{"compound": "Fe1 Na2 Ni1 O4", "space_group": "C2/m", "method": "r²SCANh", "r²SCANh bandgap E_g [eV]": 1.17, "difference between the direct and fundamental band gaps (r2SCANh) [eV]": 0.42}